First-principles data

* SiC [P63mc], Si vacancy at the C core of the basal 90° Shockley partial, 4H polytype, Burgers vector 1/3⟨1-100⟩, line along ⟨11-20⟩, glide plane (0001), core structure: glide set, with the double-period reconstruction, one defect per 12.3 Å of line: r2SCAN meta-GGA (remark: not checked against measurements; a neighbour fills the vacancy at the core or in the bulk) charge transition level ε(-1/-2) in the bulk, relative to the VBM 2.01 eV, charge transition level ε(-2/-3) in the bulk, relative to the VBM 2.33 eV
* fluorinated bixbyite Y<sub>2</sub>O<sub>3</sub>(111), F areal density 3.1 × 10¹⁴ cm⁻², reaction Y(hfac)* + F* + Hhfac(g) → Y(hfac)2* + HF(g) at a top Y atom (originally bonded to 3 O and 3 F), periodic surface cell, 1.94 nm² in area: r2SCAN+rVV10 (remark: not checked against measurements; a state may be metastable) ΔE<sub>rxn</sub> for the ligand-uptake step -0.26 eV
* La-doped wurtzite Al<sub>0.67</sub>Sc<sub>0.33</sub>N with La on 8.33% of cation sites, (0001) growth plane, +2% biaxial strain, disorder represented by a single quasi-random Al<sub>28</sub>Sc<sub>16</sub>La<sub>4</sub>N<sub>48</sub> supercell: DFT-LDA (remark: not checked against measurements) longitudinal bulk acoustic wave velocity along the c axis, open circuit 7.76 km s⁻¹
* Si2ON2 [Cmc21], Au on Si's site: r2SCAN meta-GGA (remark: the spin is unsure) no. of unpaired e⁻ (charge +2) 1, no. of unpaired e⁻ (charge 0) 1, no. of unpaired e⁻ (charge -1) 0.0, no. of unpaired e⁻ (charge -2) 1, no. of unpaired e⁻ (charge -3) 0.0, no. of unpaired e⁻ (charge -5) 0.0
* gallium mononitride, nitrogen–gallium divacancy (Vac<sub>N</sub>–Vac<sub>Ga</sub>), charge +1, spin 1/2, about C1 symmetry, nucleus: N with 4 Ga at 1.95 Å, 2.98 Å from the atom with the most spin: DD-PBE0 on HSE06 geometries isotropic hyperfine parameter A<sub>iso</sub> of ¹⁴N 3.90 MHz, b(¹⁴N) in A∥ = a + 2b 2.26 MHz, ¹⁴N nuclear quadrupole coupling constant -0.13 MHz, Voronoi spin population of the atom 0.039 electrons
* SiH<sub>2</sub>I<sub>2</sub> over hydroxylated h-La<sub>2</sub>O<sub>3</sub>(0001) (hexagonal, 10.0 OH per nm²), coverage 0.83 per nm², reacted: split into SiH2I (on O) and I (on La), 1 I-Si bond opened: HSE06-D3//r2SCAN+rVV10 (remark: not checked against measurements; one of several forms of this termination; the surface is metastable, as it has a lower form; other products may be lower) E<sub>ads</sub> for reactive adsorption from the gas phase (negative if exothermic) -3.64 eV
* alpha-beryllium monoxide, Li replacing Be (Li<sub>Be</sub>), defect charge -1, concentration 1e20 cm⁻³, carrier-phonon scattering not included: HSE06 (partly with r2SCAN force constants) + T-matrix and Boltzmann transport (remark: the same calculation in r2SCAN missed its lab check on dopants that give free carriers; the defect's scattering is probably a little low) lattice thermal conductivity perpendicular to the c axis at 300 K 248 W/(m K), c-axis lattice thermal conductivity κ<sub>L</sub> at 300 K 253 W/(m K)
* O diffusion into the Si-terminated TaSi<sub>2</sub>(10-12) surface, 1.0 × 10¹⁴ O atoms/cm², from the preferred adsorption site to the preferred site up to 2.15 Å below the surface: RPBE + harmonic transition-state theory on rescaled rev-vdW-DF2 geometries and vibrations (remark: not checked against measurements; a lower route may have been missed) log10 of the rate coefficient in 1/s at 200 °C -21.7, log10 of the rate coefficient in 1/s at 300 °C -15.6, log10 of the rate coefficient in 1/s at 400 °C -11.4
* zinc monoxide, vacancy–F complex (Vac<sub>O</sub>–F<sub>O</sub>), most stable configuration on the diffusion path: DFT (PBEsol) (remark: a rival form or path lies close; not checked against measurements) algebraically smallest eigenvalue of P<sub>ij</sub>, the elastic dipole tensor, in the +1 charge state with E<sub>F</sub> at the valence-band edge (positive if the crystal expands) -5.2 eV, median eigenvalue of P<sub>ij</sub> for q = +1 and E<sub>F</sub> = E<sub>v</sub> (positive = lattice expansion) -4.3 eV, highest principal component of the elastic dipole tensor, P<sub>max</sub> (charge state +1, Fermi level at the valence band maximum, positive for expansion of the host) -2.2 eV
* decomposition of adsorbed SiF<sub>2</sub>(CH<sub>3</sub>)<sub>2</sub> to adsorbed SiF<sub>2</sub>CH<sub>3</sub> and adsorbed CH<sub>3</sub> on the Ru(0001) surface: harmonic transition-state theory on RPBE//rev-vdW-DF2 (remark: the reactant is unbound in this method, so this means little) base-10 logarithm of the forward reaction rate constant in s⁻¹ at 200 °C -4.0, base-10 logarithm of the forward reaction rate constant in s⁻¹ at 300 °C -1.5, base-10 logarithm of the forward reaction rate constant in s⁻¹ at 400 °C 0.3
* indium gallium zinc oxide [P2/m], oxygen–indium divacancy (Vac<sub>O</sub>–Vac<sub>In</sub>), ordered cation arrangement, most stable geometry at each charge q: HSEsol (remark: the supercell may bias an open shell's anisotropy; not checked against measurements) dE_f/dε for biaxial strain in the (001) plane, tension positive, q = 0 44 meV/%, strain derivative of the defect formation energy under uniaxial tension along [100], charge state 0 52 meV/%
* an O vacancy near the interface of amorphous Al2O3 on amorphous InGaZnO4, 6.6 Å into the amorphous InGaZnO4 from interface 2: r2SCAN meta-GGA (remark: one site in one model; a metastable level in HSE06; the glass itself may hold the carrier; includes a wider rearrangement of the stack; the same calculation in HSE06 missed its lab check) E(+1/0) − E<sub>V</sub>, with E<sub>V</sub> of amorphous InGaZnO<sub>4</sub> 1.40 eV
* gas-phase dissociative electron attachment e⁻ + BMe2Br → BMeBr + CH3⁻: B2GP-PLYP-D3(BJ)//ωB97X-D3(BJ) (remark: not checked against measurements) thermodynamic threshold energy at 0 K 4.43 eV
* monoclinic gallium sesquioxide, Mg–C complex (Mg<sub>Ga</sub>–C<sub>O</sub>), charge +2, at a 6-fold site of Ga and a 3-fold site of O, C1 symmetry, local vibrational mode: the highest of 2, mainly a stretch of O-C: r2SCAN meta-GGA (remark: its lab check passed, but had no case like this) ¹²C→¹³C isotope shift of the harmonic frequency for the defect's C atom -28.1 cm^-1, harmonic isotopic shift on replacing ¹⁶O with ¹⁸O at a site 1.38 Å from the defect's C -16.1 cm^-1
* acid–base equilibrium [Au(NH<sub>3</sub>)<sub>3</sub>(H<sub>2</sub>O)]³⁺ ⇌ H⁺ + [Au(NH<sub>3</sub>)<sub>3</sub>(OH)]²⁺ in aqueous medium: ωB97M-V/SMD//B3LYP-D4 with 12 explicit outer waters (remark: this method missed its lab check; the method's mean absolute error on like measurements is 1.6 log units) −log K<sub>a</sub> at 25 °C 0.8, standard Gibbs free energy of reaction at 25 °C 4.3 kJ/mol
* Cl-terminated Ge(100)-(2×1) (one Cl per dimer atom), etch step (*Ge)2(*GeCl)GeCl + H2O(g) → (*Ge)2GeCl(OH) + *GeHCl (H2O breaking the Ge-Ge dimer bond), simulation box with 1.28 nm² in-plane area: HSE06-D3(BJ)//r2SCAN+rVV10 (remark: its k-points omit Γ, so the gap may be too wide) theoretical gap between the highest occupied and lowest unoccupied levels of the thin slab before reaction, including surface states 1.69 eV, HOMO level of the slab before the etch step (E<sub>vac</sub> = 0) -6.68 eV, lowest unoccupied orbital energy of the initial slab on the absolute vacuum scale -4.99 eV, theoretical thin-slab band gap including surface states at the transition state 1.71 eV, theoretical post-reaction thin-slab bandgap (products adsorbed, surface states included) 1.71 eV
* amorphous SiO<sub>2</sub> surface with an OH density of 4.1 nm⁻², reaction O-H* + Ru(EtCp)2 → O-Ru(EtCp)* + EtCpH (Ru(EtCp)2 = bis(ethylcyclopentadienyl)ruthenium) at a full inhibitor layer of bis(dimethylamino)dimethylsilane (bound by SiMe2(NMe2)2 + H* → SiC4H12N* + C2H7N; 2.1 per nm²), supercell area 1.45 nm², p<sub>gas</sub> = 10 Pa: transition-state theory on HSE06-D3(BJ)//r2SCAN+rVV10 (remark: not checked against measurements; one patch of a glass that a learned potential made; the slab has a lower form; with estimated vibrations) log10 of the net turnover frequency in s⁻¹ at 150 °C, neglecting competing reactions -35.0, log10 of the net turnover frequency in s⁻¹ at 250 °C, neglecting competing reactions -29.0, log10 of the net turnover frequency in s⁻¹ at 350 °C, neglecting competing reactions -24.8
* BaZrO<sub>3</sub> (perovskite), (111)-oriented film under 0% biaxial strain, space group P-1, pseudocubic setting with a ≤ b ≤ c: DFT (PBEsol) (remark: the same calculation in r2SCAN+rVV10 missed its lab check; its symmetry isn't settled; r2SCAN+rVV10 missed a lab check of how strain shifts anatase's soft mode) soft-mode frequency along the a axis 103 cm^-1, soft-mode frequency along the b axis 103 cm^-1, soft-mode frequency (E ∥ c) 113 cm^-1, fraction of the a-axis ionic permittivity due to the soft mode 0.11, ratio of the soft-mode dielectric strength to the ionic permittivity along b 0.42, soft-mode fraction of the ionic dielectric constant along c 0.45
* SiH<sub>3</sub>CH<sub>2</sub>CHCH<sub>2</sub>(a) → SiH<sub>2</sub>CH<sub>2</sub>CHCH<sub>2</sub>(a) + H(a) on NiSi(111)-Ni/Si: harmonic transition-state theory on optB88-vdW//rev-vdW-DF2 (remark: the same calculation in rev-vdW-DF2 missed its lab check on barriers) base-10 logarithm of the forward reaction rate constant in s⁻¹ at 200 °C 8.5, base-10 logarithm of the forward reaction rate constant in s⁻¹ at 300 °C 9.0, base-10 logarithm of the forward reaction rate constant in s⁻¹ at 400 °C 9.4, base-10 logarithm of the per-site reverse rate constant in s⁻¹ at 300 °C and unit coverages 2.2, common logarithm of the reaction probability per molecule striking the surface from the gas at 300 °C 0.0
* gas-phase dissociation GeMe3(O2CH)⁻ (in loosely held pieces) → GeMe2(O2CH)⁻ (rearranged) + CH3: ωB97M-V//ωB97X-D3(BJ) (remark: not checked against measurements; the ion is at best metastable) 0 K dissociation energy 0.78 eV
* clean Cu(111), Zn atom (bonded to 2 Cl, and to 3 Cu of the surface) of intact adsorbed ZnCl2, adsorbed at an areal density of 1.14/nm²: PBEsol ΔSCF on r2SCAN+rVV10 geometries (remark: its lab check passed, but had no case like this; its calibration, in a metal, may not carry over; at best metastable, as a reacted form is lower) Zn 2p3/2 binding energy (referenced to the Fermi level, calibrated to one measured line) 1021.55 eV
* Heusler GaNbNi<sub>2</sub>, geometry optimized at the r²SCAN level: r2SCAN + Boltzmann transport with a constant mean free path (remark: this method missed its lab check; the lattice has imaginary phonons at 295 K in one or more functionals) ordinary Hall coefficient R<sub>0</sub> in the weak-field limit at 295 K (negative for electron-like carriers) 3.00 ×10⁻¹⁰ m³/C
* m-ZrO<sub>2</sub>(-111) hydroxylated with 4.5 bridging OH nm⁻², reaction SiMe3(NMe2) → SiMe3* + NMe2* (SiMe3(NMe2) = (dimethylamino)trimethylsilane), 1.33 nm² of surface per supercell: rev-vdW-DF2//r2SCAN+rVV10 (remark: r2SCAN+rVV10 missed its lab check on barriers; includes a rearrangement of the surface; the saddle may be that of another motion) E<sub>a</sub> from the adsorbed state 1.31 eV
* organosilicate glass (SiCOH) in porous form (methyl:Si = 2:3, cell formula Si<sub>27</sub>C<sub>18</sub>O<sub>45</sub>H<sub>54</sub>), reaction Si-O + HBr → Si-Br + H-O of one molecule with one Si-O bond, in the pre-reaction complex at one 1.64 Å bond selected for its low-energy transition state, attacked Si coordinated to 3 O and 1 C, leaving O to 2 Si at 128° to that bond: r2SCAN+rVV10 (remark: the glass is a bond-switching model) Si–O distance (attacked atom to leaving atom) 1.65 Å, Si(attacked)–Br(molecule) distance 4.03 Å, Br–H distance (Br from the molecule, H the transferred atom) 1.44 Å, interatomic distance between the departing O and the migrating H 3.33 Å